{"formula": "V_O near the SiO₂/4H-SiC(11̄00) interface", "case": "a-SiO₂ side, 4.6 Å from interface 2, site with 2 Si nearest neighbors", "xc": "DFT-HSE06", "remark": "one site in one model; one charge is only metastable; this method missed its lab check", "transition level above valence band of 4H-SiC (0/-1) [eV]": 3.41, "transition level below conduction band of 4H-SiC (0/-1) [eV]": -0.28, "transition level above valence band of amorphous SiO2 (0/-1) [eV]": 5.79, "transition level below conduction band of amorphous SiO2 (0/-1) [eV]": 1.68, "transition level above valence band of 4H-SiC (-1/-2) [eV]": 3.84, "transition level below conduction band of 4H-SiC (-1/-2) [eV]": -0.70}
{"formula": "interstitial hydrogen near the 4H-SiC(0001)/Al₂O₃ interface", "case": "3.7 Å into the amorphous Al2O3 from interface 1, the Si face, (0001), of 4H-SiC against Al2O3, bonded to 1 O at charge +1, bonded to 2 Al at charge -1", "xc": "DFT-HSE06", "remark": "one site in one model; its depth differs with its charge; this method missed its lab check", "transition level above valence band of 4H-SiC (+1/-1) [eV]": 2.25, "transition level below conduction band of 4H-SiC (+1/-1) [eV]": 0.88, "transition level above valence band of amorphous Al2O3 (+1/-1) [eV]": 4.21, "transition level below conduction band of amorphous Al2O3 (+1/-1) [eV]": 1.23}